Calculated properties

Crystal & Case & Functional & Remark & O 1s binding energy shift in the initial-state approximation, relative to the O mean in the pristine film [eV] & Initial-state O 1s core-level binding energy shift relative to the same atom in the defect-free structure [eV] \\
\hline
a-InGaZnO4 model prepared by cooling at 270 K/ps & O atom (bonded to 2 In, 1 Ga and 1 Zn; 3.44 Å from the defect) at interstitial H (charge -1; as a hydroxyl; nearest metals Zn at 2.3 Å, In at 2.5 Å, In at 2.6 Å, In at 2.7 Å and In at 2.9 Å) & r2SCAN meta-GGA & not checked against measurements; a learned potential made the glass; metals trap two of the electrons, and in HSE06 such forms are almost never as stable as charge +1; without the cell's charged background, about 0.2 eV higher per unit of positive charge; with the core hole its sign may differ & -0.55 & 0.01 \\
amorphous In-Ga-Zn oxide (In:Ga:Zn = 10:1:1) & O atom (bonded to 3 In; to 3 In and 1 Zn without the defect; 3.31 Å from the defect) at interstitial H (charge -1; as H on metal; nearest metals In at 1.8 Å, In at 2.0 Å, Ga at 3.2 Å, In at 3.3 Å and Zn at 3.5 Å) & r2SCAN meta-GGA & not checked against measurements; a learned potential made the glass; usually not the lowest form at this charge; without the cell's charged background, about 0.2 eV higher per unit of positive charge; with the core hole its sign may differ & -0.14 & -0.24 \\